Calculated properties

formula & space group & case & method & result \\
\hline
Bi₈La₁₀O₂₇ & P1 & - & r2SCAN & average volume per atom 18.2 Å³ per atom \\
TaWTe4 & Pmn21 & - & r2SCAN+D4 & calculated density 9.21 g/cm³; decomposition energy (negative if stable) 11 meV atom⁻¹; density of states at the Fermi level 0.38 per eV per atom \\
stannite Cu₂GeHgTe₄ & I4̄2m & neutral missing germanium atom & r2SCAN+rVV10 & M_tot(with vacancy) − M_tot(pristine) 0.00 Bohr magnetons \\
CrGeO₆Sb & P4₂nm & - & r2SCAN+U & maximum local magnetic moment 2.42 Bohr magnetons; J_s 0.00 T; energetic preference for ferromagnetism over the lowest-lying alternative ordering -2 meV per magnetic atom \\
Zr3Te2 & I4/mmm & - & r2SCAN & shear modulus 29 GPa; modulus of elasticity in tension 69 GPa \\
Lu3AlO6 & R-3 & - & DD-r2SCANH with spin-orbit coupling & theoretical band gap 7.39 eV \\
Cs₃Hg₇Pd₂ & I4/mmm & - & r2SCAN+rVV10 & shear modulus 7 GPa; modulus of elasticity in tension 19 GPa \\
Ag7PbCr8Zr8S32 & Fmm2 & - & r2SCAN & average volume per atom 20.9 Å³ per atom \\
AlBiCdTe & R3m & - & r2SCAN+rVV10 & calculated density 5.98 g/cm³; decomposition energy (negative if stable) 13 meV atom⁻¹; energy of cohesion 2.77 eV atom⁻¹ \\
CuHf₄Ru (311) & F4̄3m & - & r2SCAN & surface formation energy 2.13 J/m² \\
Hf₃Si₄Zr₂ (113) & P4₁2₁2 & - & r2SCAN & surface formation energy 2.15 J/m² \\
CuNiS₂ & Cmc2₁ & - & r2SCAN+rVV10 & maximum local magnetic moment 0.42 Bohr magnetons; J_s 0.00 T; Fermi-level spin polarization magnitude 0.00 %; energetic preference for ferromagnetism over the lowest-lying alternative ordering -10 meV per magnetic atom \\